Simulation summary

## Cr₃V₅ (P4/mmm)
r²SCAN results
bulk over shear modulus: 2.67